DFT results

crystal  symmetry  system  functional  remark  result
Mn₃FeNi₂  P4/mmm, no. 123  (110) surface, slab thickness = 8.1 Å  DFT-r2SCAN  doubtful  surface energy 2.0 J/m²
Ti₂W₃C₂N₃  P3m1, no. 156  neutral vacant N site (Vac_{N}) (site 3 of 3), periodic cell with 40 atoms  DFT-r2SCAN  doubtful  net spin moment of the cell 5.214 μB
B₅P₂AsSb₂  P1, no. 1  -  DFT-PBEsol  -  mean electron mass 0.29 electron masses
HfCuGe₂  P4/nmm, no. 129  (101) surface, slab thickness = 3.5 Å  DFT-r2SCAN  -  work function 4.4 eV
RhPt3In  Cmcm  (001) surface, 5.9 Å film  HSE12  doubtful: it includes the strain energy of another functional's geometry  surface energy 1.9 J/m²
HfCoSn  P-62c  neutral Sn-on-Co antisite (9-fold site), 36-atom cell  DFT-r2SCAN  -  mean outward shift of the defect site's first shell of neighbours 0.180 Å; largest shift of a host atom 0.238 Å
Pd5Zn  P-62m  -  PET-MAD-S 1.6 (machine-learned potential)  -  shear modulus (Hill average) 36.36 GPa; Young's modulus (Hill average) 101.6 GPa; elastic constant C11 217.2 GPa; elastic constant C12 156.4 GPa; elastic constant C13 119.4 GPa; elastic constant C33 254.5 GPa
ordered InAs₀.₂Sb₀.₈  I-4, no. 82  (100) surface, slab thickness = 10.2 Å  GAM  doubtful: it includes the strain energy of another functional's geometry  surface energy 0.4 J/m²
Ag5PdAl9  R3  -  PET-MAD-S 1.6 (machine-learned potential)  -  transverse speed of sound in a polycrystal 2.573 km/s; elastic Debye temperature 331.4 K
NbMo3Se6Te2  P3m1  neutral Se vacancy (site 3 of 6), 36-atom cell  DFT-HSE06  -  density of states within about 0.4 eV of the Fermi level 0.241 states/eV per atom
NiAl₆  R-3, no. 148  -  DFT-PBEsol  -  computed band gap 0.0 eV
Zr₂SiGeO₈  I-4m2, no. 119  -  HSE06+BSE  -  binding energy of the lowest direct exciton 0.846 eV; energy of the lowest bright exciton 5.942 eV; refractive index at 589 nm with excitons 2.069
YScNi₂Zn  Imm2, no. 44  (010) surface, slab thickness = 10.4 Å  DFT-HSE06  doubtful: it includes the strain energy of another functional's geometry  surface energy 1.5 J/m²
Sr₃CoC₃N₃  P6₃/m, no. 176  -  DFT-PBEsol  -  computed smallest direct gap 1.477 eV
BaTa₂Se₅S  Cm, no. 8  -  DFT-HSE06  -  computed band gap 1.5 eV
RbInMo₂O₈  P-3m1, no. 164  N incorporated on the O sublattice (N_{O}) (1-fold site), on 1 of 24 sublattice sites  DFT (LDA)  -  net spin moment of the cell 1 μB; largest spin moment on one atom 0.738 μB